First-principles data

La2GaAlO6 (R-3) by r²SCAN => volume 11 Å³/atom